DFT results

formula & symmetry & case & functional & remark & volume change at 15% tensile strain [%] & volume change at 17.5% tensile strain [%] & volume change at 20% tensile strain [%] \\
\hline
tungsten (W) & Im$\bar{3}$m & ordered alloy formed by replacing 1 out of every 16 W atoms with Cr, W$_{15}$Cr (Pm-3m), neutral cell, [100] uniaxial tension with lateral and shear stresses relaxed & r²SCAN & run without spin, though a magnetic state lies lower at the highest stress & 5.0 & 5.3 & 5.2 \\